DFT results

Formula & Symmetry & System & Theory & Remark & Result \\
\hline
Ba2LaBiO6 & C2/m & - & HSE12 & without LO-TO splitting & top zone-centre optical mode 682 1/cm \\
LuSc$_3$In$_4$ & I4/mmm & - & SevenNet-l3i5 (machine-learned potential) & - & V/N 23.2 Å3/atom \\
La$_2$Mn$_2$O$_3$Se$_2$ & I4/mmm & - & r²SCAN & without LO-TO splitting & top zone-centre optical mode 456 1/cm \\
Ti2N2Se & P-3m1 & - & PBEsol & - & electronic density of states near the Fermi level (within about 0.2 eV) 0.168 states/eV per atom \\
Sn2STeSe2 & Cm & - & r2SCAN+D3(BJ) & - & heat of formation -0.29 eV/atom \\
ScNaS$_2$ & R$\bar{3}$m & - & LDA & - & computed E$_{gap}$ 1.41 eV \\
HfNiBi & F$\bar{4}$3m & (110) in-plane biaxial strain of -1.5% & PBEsol & - & lowest optical-branch frequency at the BZ center (negative for an imaginary mode) 134.0 1/cm \\
Al5NAs4 & Imm2 & - & PBEsol & without LO-TO splitting & top zone-centre optical mode 645 1/cm \\